Calculated properties

[MACE-MPA-0 (machine-learned potential)] HgB2ZrO6 (R-3): energy of formation = -2.42 eV per atom